First-principles data

Task: estimate the PBEsol result for an arsenic atom occupying a nitrogen lattice site (As_N) (site 3 of 7) in Sc₄In₃N₇ (Imm2) (substituted fraction x = 1/14).
Answer: energy of substitution 3.51 eV

Task: estimate the PBEsol result for P substituting for N (6-fold site) in LaTaN2O (Fmm2) (1 in 16).
Answer: energy of substitution 2.92 eV

Q: What does mBEEF give for a hafnium atom occupying a vanadium lattice site (Hf_V) (next to 8 V) in V₈Rh (I4/mmm) (substituted fraction x = 1/24) (remark: doubtful: it includes the strain energy of another functional's geometry)?
A: The energy of substitution is 0.89 eV.

Task: estimate the r²SCAN+SOC result for a selenium atom occupying an iridium lattice site (Se_Ir) in pyrite iridium oxide (substituted fraction x = 1/16).
Answer: energy of substitution 2.27 eV

Task: estimate the rev-vdW-DF2 result for a vanadium atom occupying a silicon lattice site in linzhiite (iron disilicide) (substituted fraction x = 1/16) (remark: doubtful: it includes the strain energy of another functional's geometry).
Answer: energy of substitution 0.77 eV

Q: What does r²SCAN give for a magnesium atom occupying a zinc lattice site (Mg_Zn) in SrCa₂Zn₂ (P4/mbm) (substituted fraction x = 1/12)?
A: The energy of substitution is 0.54 eV.

Q: What does rev-vdW-DF2 give for a bismuth atom occupying a tin lattice site (Bi_Sn) (site 1 of 3) in Ir₅Sn₇ (I4mm) (substituted fraction x = 1/21) (remark: doubtful: it includes the strain energy of another functional's geometry)?
A: The energy of substitution is 0.51 eV.

Q: What does HSE06 give for an indium atom occupying a tungsten lattice site (In_W) in triclinic copper tungstate (substituted fraction x = 1/4) (remark: not the ground state)?
A: The energy of substitution is 8.82 eV.

Task: estimate the r²SCAN result for an iron atom occupying a palladium lattice site (Fe_Pd) in Cu3Au-type Pd₃Sn (substituted fraction x = 1/24) (remark: doubtful).
Answer: energy of substitution 1.07 eV

Q: What does HSE06 give for Ca substituting for K (site 3 of 3) in K3NaZn2Sn2 (Pm) (1 in 12) (remark: doubtful)?
A: The energy of substitution is -0.04 eV.

Task: estimate the r²SCAN result for an indium atom occupying an aluminum lattice site (In_Al) in YSc₂AlO₆ (R3) (substituted fraction x = 1/4).
Answer: energy of substitution 3.41 eV

Task: estimate the HSE06 result for P substituting for Te in Y4C2Te (P21/m) (1 in 4).
Answer: energy of substitution -0.13 eV

Q: What does PBEsol give for a gold atom occupying a nickel lattice site (Au_Ni) (11-fold site) in Ni₅Si₂ (P2/m) (substituted fraction x = 1/20)?
A: The energy of substitution is 1.11 eV.

Task: estimate the HSE06+D3(BJ) result for an aluminum atom occupying a zinc lattice site (Al_Zn) in Cu₂ZnSnO₄ (Pmm2) (substituted fraction x = 1/4) (remark: doubtful: it includes the strain energy of another functional's geometry).
Answer: energy of substitution -2.32 eV

Task: estimate the TM result for a silver atom occupying a cobalt lattice site (Ag_Co) in TiCoSi (P6̄2m) (substituted fraction x = 1/9) (remark: doubtful: it includes the strain energy of another functional's geometry).
Answer: energy of substitution 1.82 eV

Task: estimate the r²SCAN+rVV10 result for a lead atom occupying a silicon lattice site (Pb_Si) in wadsleyite (magnesium orthosilicate) (Imma) (substituted fraction x = 1/8) (remark: doubtful: the cell isn't fully relaxed).
Answer: energy of substitution 7.21 eV

Q: What does r²SCAN give for an iridium atom occupying a platinum lattice site (Ir_Pt) in Pt₂PdAl (P4/mbm) (substituted fraction x = 1/16) (remark: doubtful: it includes the strain energy of another functional's geometry)?
A: The energy of substitution is 0.54 eV.

Task: estimate the LDA result for a vanadium atom occupying a titanium lattice site (12-fold site) in Ti₃B₂ (P4/mbm) (substituted fraction x = 1/18) (remark: doubtful: it includes the strain energy of another functional's geometry).
Answer: energy of substitution -0.18 eV

Task: estimate the r²SCAN+D3(BJ)-ATM result for La substituting for Y (next to 3 Ca, 12 Mg and 1 Y) in CaMg8Y3 (P3m1) (1 in 9).
Answer: energy of substitution -0.07 eV

Task: estimate the PBEsol result for Fe substituting for Cu in Pt7Cu2 (P-31m) (1 in 6).
Answer: energy of substitution -0.34 eV

Task: estimate the LDA result for a selenium atom occupying a tellurium lattice site (Se_Te) (site 3 of 5) in TlGe₃SbTe₅ (Cm) (substituted fraction x = 1/15) (remark: doubtful: it includes the strain energy of another functional's geometry).
Answer: energy of substitution -0.14 eV

Task: estimate the r²SCAN result for a zinc atom occupying a silver lattice site (Zn_Ag) in YAgS₂ (P3m1) (substituted fraction x = 1/9).
Answer: energy of substitution 0.74 eV

Q: What does HSE06 give for a hafnium atom occupying a vanadium lattice site (Hf_V) (site 3 of 5) in V₁₁Ru (C2/m) (substituted fraction x = 1/22)?
A: The energy of substitution is 1.16 eV.

Q: What does TM give for As substituting for Se (site 1 of 5) in Hf2Pt3Se5Te5 (Cm) (1 in 10) (remark: doubtful: it includes the strain energy of another functional's geometry)?
A: The energy of substitution is 0.06 eV.

Task: estimate the PET-OMat-S (machine-learned potential) result for a scandium atom occupying a calcium lattice site (Sc_Ca) in Sr₃Ca₂Sb₃ (P6₃/mcm) (substituted fraction x = 1/8).
Answer: energy of substitution 1.12 eV

Task: estimate the r²SCAN result for a niobium atom occupying an osmium lattice site (Nb_Os) in OsClBr₃ (Cc) (substituted fraction x = 1/6) (remark: doubtful: it includes the strain energy of another functional's geometry).
Answer: energy of substitution -4.48 eV

Task: estimate the HSE06 result for a selenium atom occupying an oxygen lattice site (Se_O) (site 3 of 6) in ZnIn₂VO₆ (P1) (substituted fraction x = 1/18).
Answer: energy of substitution 3.16 eV

Q: What does HSE06 give for a sodium atom occupying a calcium lattice site (Na_Ca) in CaGa₄ (I4/mmm) (substituted fraction x = 1/9)?
A: The energy of substitution is 1.14 eV.

Q: What does LDA give for a sulfur atom occupying a carbon lattice site (S_C) in rock-salt zirconium carbide (substituted fraction x = 1/16) (remark: doubtful: it includes the strain energy of another functional's geometry)?
A: The energy of substitution is -1.75 eV.

Task: estimate the r²SCAN+D3(BJ) result for Cl substituting for S (site 2 of 3) in TaSnS3Se (P3m1) (1 in 12).
Answer: energy of substitution 0.16 eV

Q: What does PET-OMat-S (machine-learned potential) give for a germanium atom occupying an indium lattice site (Ge_In) in Ti₃Ir₄In (P4/mmm) (substituted fraction x = 1/4)?
A: The energy of substitution is -0.19 eV.

Q: What does r²SCAN give for an antimony atom occupying a rhodium lattice site (Sb_Rh) in L12 TaRh₃ (substituted fraction x = 1/24)?
A: The energy of substitution is 0.64 eV.